First-principles data

* ZB GaAs, substitutional ruthenium on the gallium site, in its lowest form at each charge: DD-r2SCAN minimum principal component of the elastic dipole tensor for q = 0 (positive = expansive) -3.9 eV, P$_2$ (q = 0), elastic dipole tensor eigenvalue with P$_1$ ≤ P$_2$ ≤ P$_3$ (positive for expansion) -3.4 eV, P$_1$ in the 0 charge state (elastic dipole principal values ordered P$_1$ ≥ P$_2$ ≥ P$_3$, positive for dilatation of the crystal) 2.9 eV
* bixbyite In$_2$O$_3$ in No. 206, complex formed by substitutional hafnium on the indium site and a native oxygen interstitial, in its lowest form at each charge: DD-r2SCAN (remark: not checked against measurements) min eig(P$_{ij}$), elastic dipole tensor, q = -1, E$_F$ − E$_{VBM}$ = 0 (positive for expansion) 3.6 eV, middle eigenvalue of the elastic dipole tensor, charge state -1, E$_F$ at the valence band maximum (positive for lattice expansion) 9.0 eV, most positive principal value of the elastic dipole tensor for charge state -1, Fermi level pinned at the VBM (positive for an expansive defect) 9.7 eV
* 4H-SiC in No. 186, complex formed by substitutional aluminum on the silicon site and substitutional fluorine on the carbon site, in its lowest form at each charge: DD-r2SCAN (remark: not checked against measurements) minimum principal component of the elastic dipole tensor for q = 0 (positive = expansive) -2.3 eV, P$_2$ (q = 0), elastic dipole tensor eigenvalue with P$_1$ ≤ P$_2$ ≤ P$_3$ (positive for expansion) 9.2 eV, P$_1$ in the 0 charge state (elastic dipole principal values ordered P$_1$ ≥ P$_2$ ≥ P$_3$, positive for dilatation of the crystal) 24.0 eV
* baddeleyite (ZrO$_2$), substitutional molybdenum on the zirconium site, in its lowest form at each charge: HSE06 hybrid DFT (remark: not checked against measurements) min eig(P$_{ij}$), elastic dipole tensor, q = +2, E$_F$ − E$_{VBM}$ = 0 (positive for expansion) -12.1 eV, middle eigenvalue of the elastic dipole tensor, charge state +2, E$_F$ at the valence band maximum (positive for lattice expansion) -5.4 eV, most positive principal value of the elastic dipole tensor for charge state +2, Fermi level pinned at the VBM (positive for an expansive defect) 1.2 eV